Computed values

RPBE gives PtAl2 (platinum dialuminide) in Fm-3m (C1 fluorite lattice, fully relaxed shear along [110] on the (001) plane) a true shear stress (at 1.4% shear strain) of 0.63 GPa, a true shear stress (at 3.5% shear strain) of 1.47 GPa and a true shear stress (at 7% shear strain) of 2.98 GPa. DFT-r2SCAN predicts that CaO (calcium oxide) in Fm-3m (shear plane (111), shear direction [11-2], remaining stresses zero) (remark: past the first instability in r2SCAN) has a true shear stress (at 21% shear strain) of 16.4 GPa, a true shear stress (at 24.5% shear strain) of 18.2 GPa, a true shear stress (at 28% shear strain) of 19.7 GPa, a true shear stress (at 31.5% shear strain) of 20.8 GPa, a true shear stress (at 35% shear strain) of 21.7 GPa and a true shear stress (at 38.5% shear strain) of 22.2 GPa. RPBE predicts that an ordered alloy with Mn on 1 of 8 Ga sites in GaAs in F-43m (neutral Ga7MnAs8 cell of symmetry F-43m, in shear on (111) along [11-2], other stresses relaxed) has a true shear stress (at 1.4% shear strain) of 0.34 GPa, a true shear stress (at 3.5% shear strain) of 0.82 GPa, a true shear stress (at 7% shear strain) of 1.56 GPa, a true shear stress (at 10.5% shear strain) of 2.24 GPa, a true shear stress (at 14% shear strain) of 2.85 GPa and a true shear stress (at 17.5% shear strain) of 3.38 GPa.